Calculated properties

loss of one H atom from adsorbed SiH₃ to the surface, forming SiH₂* and H*, on Si-terminated NbSi₂(10-12)
functional: r²SCAN+rVV10//rev-vdW-DF2
remark: not checked against measurements
reaction energy with each species adsorbed separately: -0.42 eV

loss of one Br atom from adsorbed TaBr₂ to the surface, forming TaBr* and Br*, on Si-terminated TaSi₂(10-12)
functional: r²SCAN+rVV10//rev-vdW-DF2
remark: this method puts whole depositions too far uphill
reaction energy with each species adsorbed separately: -0.19 eV

Langmuir–Hinshelwood step acac(a) + N₂H₄(a) → Hacac(a) + NH₂NH(a) over Mo(111), Hacac: acetylacetone (enol), acac: acetylacetonate
functional: r²SCAN+rVV10//rev-vdW-DF2
remark: not checked against measurements
reaction energy with each species adsorbed separately: -0.11 eV

clean Ru(0001), reaction [C2H3O2]* + RuCpEt(CO)2 → [C2H3O2]Ru(C5H5)Et(CO)* + CO (RuCpEt(CO)2 = dicarbonyl(cyclopentadienyl)(ethyl)ruthenium) at a full inhibitor layer of acetic acid (bound by AcOH → C2H3O2* + ½ H2; 7.6 per nm²), in-plane cell area 1.57 nm²
functional: optB88-vdW//r²SCAN+rVV10
remark: not checked against measurements
reaction energy before product desorption, relative to the separated reactants: 1.83 eV
ΔE, separated reactants → separated products: 2.01 eV

CH₂* + O* → CH* + OH* on Pt(111)
functional: RPBE//rev-vdW-DF2
remark: not checked against measurements
reaction energy with each species adsorbed separately: -0.63 eV

clean TiN(100) surface, reaction AlMe2(OiPr) → C5H12AlO* + H* (by C-H scission, with the H going to the surface's N; AlMe2(OiPr) = isopropoxodimethylaluminium), in-plane cell area 1.16 nm²
functional: r²SCAN+rVV10
remark: not checked against measurements
reaction energy before product desorption, relative to the separated reactants: -1.63 eV

a-SiO₂ slab with 4.1 surface OH per nm², reaction O-H* + HfCp(NMe2)3 → O-Hf(C5H5)(NMe2)2* + HNMe2 (HfCp(NMe2)3 = (cyclopentadienyl)tris(dimethylamido)hafnium) at a full inhibitor layer of butyltrihydroxysilane (bound by Si(nBu)(OH)3 + H* → SiC4H11O2* + H2O; 2.8 per nm²), in-plane cell area 1.45 nm²
functional: rev-vdW-DF2//r²SCAN+rVV10
remark: not checked against measurements; one patch of a glass that a learned potential made; the separated products may be too high; the slab has a lower form
ΔE, separated reactants → separated products: 0.03 eV

amorphous HfO₂ with an areal OH density of 6.7 groups/nm², reaction O-H* + O-Hf(NMe2)3* → (O)2Hf(NMe2)2* + HNMe2 (later ligand exchange; following O-H* + Hf(NMe2)4 → O-Hf(NMe2)3* + HNMe2; the grafted Hf is bonded to one O and one OH of the surface), in-plane supercell area 1.19 nm²
functional: RPBE//r²SCAN+rVV10
remark: not checked against measurements; one patch of a glass that a learned potential made
reaction energy to the separated products: -0.68 eV
reaction energy to the separated products at the best site found: -0.74 eV
reaction energy with products still adsorbed: -0.30 eV
ΔE_des of the gaseous product: -0.38 eV